Simulation summary

HfZnGe (space group I4/mmm) by r2SCAN -> 4p orbital population per Ge atom (occupied states) 3.3, occupied Ge 4p band center relative to the Fermi level -3.89 eV
PuPd$_{2}$GeSi (space group I4mm, No. 107) by r2SCAN -> 6d orbital population per Pu atom (occupied states) 2.4, occupied Pu 6d band center relative to the Fermi level -3.18 eV, 5f orbital population per Pu atom (occupied states) 5.3, occupied Pu 5f band center relative to the Fermi level -1.09 eV, 4d orbital population per Pd atom (occupied states) 9.2, occupied Pd 4d band center relative to the Fermi level -3.64 eV
PdS2 (space group Pnnm) by r2SCAN -> 4d orbital population per Pd atom (occupied states) 9.0, occupied Pd 4d band center relative to the Fermi level -3.24 eV, 3p orbital population per S atom (occupied states) 4.2, occupied S 3p band center relative to the Fermi level -5.03 eV
BaSnGe (space group P6$_{3}$/mmc, No. 194) by r2SCAN -> 5p orbital population per Ba atom (occupied states) 5.9, occupied Ba 5p band center relative to the Fermi level -14.48 eV, 5s orbital population per Sn atom (occupied states) 1.5, occupied Sn 5s band center relative to the Fermi level -7.75 eV, 5p orbital population per Sn atom (occupied states) 3.0, occupied Sn 5p band center relative to the Fermi level -3.06 eV
BaBAsO$_{5}$ (space group P3$_{1}$21, No. 152) by r2SCAN -> 4p orbital population per As atom (occupied states) 1.2, mean energy of the filled arsenic 4p states measured from the valence band edge -4.90 eV, 2p orbital population per O atom (occupied states) 5.0, mean energy of the filled oxygen 2p states measured from the valence band edge -2.77 eV
Gd$_{2}$PtAl$_{4}$Ge$_{2}$ (space group I4/mmm, No. 139) by r2SCAN -> 5d orbital population per Gd atom (occupied states) 2.4, occupied Gd 5d band center relative to the Fermi level -2.65 eV, 4f orbital population per Gd atom (occupied states) 7.0, occupied Gd 4f band center relative to the Fermi level -5.57 eV, 5d orbital population per Pt atom (occupied states) 9.0, occupied Pt 5d band center relative to the Fermi level -5.47 eV
Ti5VPd4 (space group P4/mmm) by r2SCAN -> 3d orbital population per Ti atom (occupied states) 2.8, occupied Ti 3d band center relative to the Fermi level -1.70 eV, 3d orbital population per V atom (occupied states) 4.0, occupied V 3d band center relative to the Fermi level -1.36 eV, 4d orbital population per Pd atom (occupied states) 9.2, occupied Pd 4d band center relative to the Fermi level -3.86 eV
Zn2Sn3O8 (space group C2/m) by r2SCAN -> 3d orbital population per Zn atom (occupied states) 9.9, mean energy of the filled zinc 3d states measured from the valence band edge -4.21 eV, 5s orbital population per Sn atom (occupied states) 0.7, mean energy of the filled tin 5s states measured from the valence band edge -6.46 eV, 5p orbital population per Sn atom (occupied states) 0.9, mean energy of the filled tin 5p states measured from the valence band edge -3.84 eV
C2H7CeO8S (space group P-1) by r2SCAN+rVV10 -> 2p orbital population per C atom (occupied states) 2.4, mean energy of the filled carbon 2p states measured from the valence band edge -7.29 eV, 2p orbital population per O atom (occupied states) 4.8, mean energy of the filled oxygen 2p states measured from the valence band edge -5.94 eV, 3p orbital population per S atom (occupied states) 1.2, mean energy of the filled sulfur 3p states measured from the valence band edge -8.90 eV
Pd$_{14}$PtBi (space group Amm2, No. 38) by r2SCAN -> 4d orbital population per Pd atom (occupied states) 9.3, occupied Pd 4d band center relative to the Fermi level -2.48 eV, 5d orbital population per Pt atom (occupied states) 9.0, occupied Pt 5d band center relative to the Fermi level -2.99 eV, 6s orbital population per Bi atom (occupied states) 1.7, occupied Bi 6s band center relative to the Fermi level -11.53 eV
La$_{3}$MgPt$_{2}$AuIn$_{2}$ (space group Amm2, No. 38) by r2SCAN -> 5d orbital population per La atom (occupied states) 2.2, occupied La 5d band center relative to the Fermi level -2.40 eV, 4f orbital population per La atom (occupied states) 0.2, occupied La 4f band center relative to the Fermi level -1.86 eV, 5d orbital population per Pt atom (occupied states) 9.0, occupied Pt 5d band center relative to the Fermi level -3.27 eV
PdAuBi$_{2}$ (space group P$\bar{3}$m1, No. 164) by r2SCAN -> 6p orbital population per Bi atom (occupied states) 3.2, occupied Bi 6p band center relative to the Fermi level -3.16 eV
RbMgPO$_{4}$·6H$_{2}$O (space group Pmn2$_{1}$, No. 31) by r2SCAN+rVV10 -> 4p orbital population per Rb atom (occupied states) 6.0, mean energy of the filled rubidium 4p states measured from the valence band edge -8.59 eV, 1s orbital population per H atom (occupied states) 0.4, mean energy of the filled hydrogen 1s states measured from the valence band edge -6.67 eV, 3p orbital population per P atom (occupied states) 1.1, mean energy of the filled phosphorus 3p states measured from the valence band edge -4.25 eV
ZrTaCo$_{2}$Ir$_{2}$Zn$_{2}$ (space group P$\bar{4}$m2, No. 115) by r2SCAN -> 4d orbital population per Zr atom (occupied states) 3.3, occupied Zr 4d band center relative to the Fermi level -2.78 eV, 5d orbital population per Ta atom (occupied states) 4.1, occupied Ta 5d band center relative to the Fermi level -3.17 eV, 3d orbital population per Co atom (occupied states) 7.9, occupied Co 3d band center relative to the Fermi level -1.95 eV
NaPb$_{2}$IO$_{6}$ (space group Fm$\bar{3}$m, No. 225) by r2SCAN -> 6s orbital population per Pb atom (occupied states) 1.9, mean energy of the filled lead 6s states measured from the valence band edge -5.77 eV, 6p orbital population per Pb atom (occupied states) 0.9, mean energy of the filled lead 6p states measured from the valence band edge -2.77 eV, 5p orbital population per I atom (occupied states) 1.4, mean energy of the filled iodine 5p states measured from the valence band edge -5.73 eV
HfNbMo$_{6}$ (space group Amm2, No. 38) by r2SCAN -> 5d orbital population per Hf atom (occupied states) 3.1, occupied Hf 5d band center relative to the Fermi level -2.09 eV, 4d orbital population per Nb atom (occupied states) 4.2, occupied Nb 4d band center relative to the Fermi level -2.26 eV, 4d orbital population per Mo atom (occupied states) 5.2, occupied Mo 4d band center relative to the Fermi level -2.32 eV
Ac$_{2}$HgS$_{4}$ (space group C2/m, No. 12) by r2SCAN+rVV10 -> 5d orbital population per Hg atom (occupied states) 9.9, mean energy of the filled mercury 5d states measured from the valence band edge -6.37 eV, 6d orbital population per Ac atom (occupied states) 1.7, 5f orbital population per Ac atom (occupied states) 0.5, mean energy of the filled actinium 5f states measured from the valence band edge -1.93 eV, 3p orbital population per S atom (occupied states) 4.7
K$_{3}$Pm$_{2}$TbS$_{6}$ (space group C2/m, No. 12) by r2SCAN+rVV10 -> 3p orbital population per K atom (occupied states) 6.0, mean energy of the filled potassium 3p states measured from the valence band edge -12.63 eV, 5d orbital population per Pm atom (occupied states) 1.8, 5d orbital population per Tb atom (occupied states) 1.8, 3p orbital population per S atom (occupied states) 4.9, mean energy of the filled sulfur 3p states measured from the valence band edge -1.33 eV
CeAg2ZnF8 (space group No. 2) by r2SCAN -> 4d orbital population per Ag atom (occupied states) 9.9, mean energy of the filled silver 4d states measured from the valence band edge -0.66 eV, 5d orbital population per Ce atom (occupied states) 1.1, mean energy of the filled cerium 5d states measured from the valence band edge -5.18 eV, 4f orbital population per Ce atom (occupied states) 0.8, mean energy of the filled cerium 4f states measured from the valence band edge -3.08 eV
Ag8TiSe6 (space group Pmn21) by r2SCAN -> 4d orbital population per Ag atom (occupied states) 9.8, mean energy of the filled silver 4d states measured from the valence band edge -3.61 eV, 3d orbital population per Ti atom (occupied states) 2.7, mean energy of the filled titanium 3d states measured from the valence band edge -2.09 eV, 4p orbital population per Se atom (occupied states) 4.8, mean energy of the filled selenium 4p states measured from the valence band edge -2.66 eV
TaCu$_{3}$Po$_{4}$ (space group P$\bar{4}$3m, No. 215) by r2SCAN+rVV10 -> 5d orbital population per Ta atom (occupied states) 4.1, mean energy of the filled tantalum 5d states measured from the valence band edge -2.40 eV, 3d orbital population per Cu atom (occupied states) 9.7, mean energy of the filled copper 3d states measured from the valence band edge -2.62 eV, 6p orbital population per Po atom (occupied states) 4.4, mean energy of the filled polonium 6p states measured from the valence band edge -2.95 eV
YNiB$_{4}$ (space group I4/mmm, No. 139) by r2SCAN -> 4d orbital population per Y atom (occupied states) 1.9, occupied Y 4d band center relative to the Fermi level -4.02 eV, 3d orbital population per Ni atom (occupied states) 8.7, occupied Ni 3d band center relative to the Fermi level -2.77 eV, 2p orbital population per B atom (occupied states) 2.6, occupied B 2p band center relative to the Fermi level -4.95 eV
TlInO$_{3}$ (space group R$\bar{3}$, No. 148) by r2SCAN -> 6s orbital population per Tl atom (occupied states) 0.8, mean energy of the filled thallium 6s states measured from the valence band edge -4.94 eV, 6p orbital population per Tl atom (occupied states) 0.7, mean energy of the filled thallium 6p states measured from the valence band edge -2.56 eV, 5s orbital population per In atom (occupied states) 0.5, mean energy of the filled indium 5s states measured from the valence band edge -4.24 eV
CaLaIrO$_{6}$ (space group P$\bar{3}$1c, No. 163) by r2SCAN -> 2p orbital population per O atom (occupied states) 4.8, occupied O 2p band center relative to the Fermi level -2.64 eV